{"formula": "NV", "sg": "P-6m2", "case": "Ni impurity, rich limits from the elemental reference phases or the onset of spontaneous vacancy formation, neglecting secondary compound phases", "xc": "optB86b-vdW on r2SCAN geometries", "remark": "not checked against measurements", "equilibrium activation energy of diffusion as an interstitial, from its most stable site (V-rich) [eV]": 6.33, "equilibrium activation energy of diffusion as an interstitial, from its most stable site (N-rich) [eV]": 9.07}